First-principles data

crystal, functional, remark, rate per path of hopping in the easiest direction (25 °C) [s⁻¹], rate per path of hopping in the easiest direction (100 °C) [s⁻¹], rate per path of hopping in the easiest direction (250 °C) [s⁻¹], rate per path of hopping in the easiest direction (400 °C) [s⁻¹]
single molybdenum adatom on molybdenum (110) with aluminum on a quarter of the top-layer lattice sites, transition-state theory on r2SCAN+rVV10, not checked against measurements; the added element's arrangement is assumed, 1.7e-09, 3.2e-05, 2.4, 1200
isolated Co atom on Ru(0001) precovered with 1 ML of fcc-site H, transition-state theory on RPBE with r2SCAN+rVV10's prefactor, the same calculation in r2SCAN+rVV10 missed its lab check on barriers, 5.2e+06, 7.8e+07, 1.7e+09, 9.6e+09
isolated Cu adatom on Cu(100) biaxially compressed by 3%, transition-state theory on RPBE with r2SCAN+rVV10's prefactor, not checked against measurements, 110000, 3.5e+06, 1.8e+08, 1.6e+09